DFT results

Within HISS, a Ta_V center in VMoN2 (P-6m2) (substituted fraction x = 1/9) is found to have an electronic density of states near the Fermi level (within about 0.4 eV) of 0.368 states/eV per atom. Within HSE, a neutral Zr vacancy (site 4 of 4) in Zr4VC2N3 (Imm2) (30-atom cell) is found to have an electronic density of states near the Fermi level (within about 0.4 eV) of 0.238 states/eV per atom. A Co_Ir center (site 1 of 3) in La2TiIr4Ge3 (C222) (substituted fraction x = 1/12) was studied in r²SCAN+rVV10, where its electronic density of states near the Fermi level (within about 0.4 eV) equals 0.640 states/eV per atom. Within r²SCAN, a Ga_Si center (site 2 of 3) in Ru7Ge2Si5 (P4/mmm) (20% Ga substitution) is found to have an electronic density of states near the Fermi level (within about 0.4 eV) of 0.197 states/eV per atom. Br substituting for Sn in alpha-Sn (Fd-3m) (1 in 32) was studied in GGA-PBEsol, where its electronic density of states near the Fermi level (within about 0.4 eV) equals 0.184 states/eV per atom. Within GGA-PBEsol, a neutral Ca_i center in CaCoGa4 (P2_1/m) (calculated in a cell of 24 atoms) is found to have an electronic density of states near the Fermi level (within about 0.4 eV) of 0.430 states/eV per atom. Within r²SCAN, Ag3Rh3Co6Al4 (Cm) is found to have an electronic density of states near the Fermi level (within about 0.4 eV) of 0.539 states/eV per atom, a spin polarization ratio near the Fermi energy of -44.44 % and a maximum atom-resolved spin moment of 2.047 μB. A Cd_Hg center in Cu2HgGeSe2Te2 (C2) (substituted fraction x = 1/4) was studied in WC, where its electronic density of states near the Fermi level (within about 0.4 eV) equals 0.170 states/eV per atom. La2Cu4ZnSi3 (C222) was studied in HSE, where its electronic density of states near the Fermi level (within about 0.4 eV) equals 0.334 states/eV per atom. A Nb_Sc center in ScMn2Ga4 (I4/mmm) (substituted fraction x = 1/4) was studied in GGA-PBEsol, where its electronic density of states near the Fermi level (within about 0.4 eV) equals 0.596 states/eV per atom, its spin polarization ratio near the Fermi energy equals 7.11 %, its net spin magnetic moment per cell equals 14.95 μB and its maximum atom-resolved spin moment equals 2.110 μB. Within OFR2, InAlBSb3 (Imm2) is found to have an electronic density of states near the Fermi level (within about 0.4 eV) of 0.097 states/eV per atom. Within r²SCAN, Pd4AuSnAs2 (Immm) (remark: doubtful: it relaxed to a cell whose proportions differ from the given one's by over 8%) is found to have an electronic density of states near the Fermi level (within about 0.4 eV) of 0.443 states/eV per atom and an excess enthalpy over a mechanical mixture of Immm Au5SnAs2 and Immm Pd5SnAs2 of 3.454 meV/atom. A neutral Vac_In center (next to 2 Sb and 4 Se) in In4SbSe3 (I4/mmm) (calculated in a cell of 32 atoms) was studied in GGA-PBEsol, where its electronic density of states near the Fermi level (within about 0.4 eV) equals 0.301 states/eV per atom. Within r²SCAN+SOC, In substituting for Au (4-fold site) in Sr2Au3Al4Sb (P-4m2) (1 in 12) is found to have an electronic density of states near the Fermi level (within about 0.4 eV) of 0.376 states/eV per atom. Within GGA-PBEsol, MgPd5Ga (P4/mmm) is found to have an electronic density of states near the Fermi level (within about 0.4 eV) of 0.727 states/eV per atom. InGaAl2Sb4 (P-42m) was studied in SOGGA11, where its electronic density of states near the Fermi level (within about 0.4 eV) equals 0.408 states/eV per atom. A neutral La_In center in LaY2InO (P4/mmm) (calculated in a cell of 30 atoms) was studied in HISS, where its electronic density of states near the Fermi level (within about 0.4 eV) equals 0.555 states/eV per atom. A neutral Vac_Ta center in TaBSe (R-3m) (calculated in a cell of 24 atoms) was studied in rVV10, where its electronic density of states near the Fermi level (within about 0.4 eV) equals 0.315 states/eV per atom. Ta3B2 (P4/mbm) was studied in r²SCAN, where its electronic density of states near the Fermi level (within about 0.4 eV) equals 0.268 states/eV per atom. Within r²SCAN+D3(BJ), laitakarite (Bi4Se2S) is found to have an electronic density of states near the Fermi level (within about 0.4 eV) of 0.133 states/eV per atom. Within HSE, a neutral Vac_Ti center (5-fold site) in Ti5As3 (P6_3/mcm) (calculated in a cell of 32 atoms) is found to have an electronic density of states near the Fermi level (within about 0.4 eV) of 0.525 states/eV per atom. A vanadium-for-molybdenum substitution in ordered W0.8Mo0.2 (I4/m) (substituted fraction x = 1/5) was studied in HSE, where its electronic density of states near the Fermi level (within about 0.4 eV) equals 0.358 states/eV per atom. A neutral Zn vacancy in ZnNi2Se4 (I41/amd) (28-atom cell) was studied in HISS, where its electronic density of states near the Fermi level (within about 0.4 eV) equals 0.464 states/eV per atom. Within r²SCAN+D3(BJ), Sc5Pd4Si6 (C2/m) is found to have an electronic density of states near the Fermi level (within about 0.4 eV) of 0.290 states/eV per atom.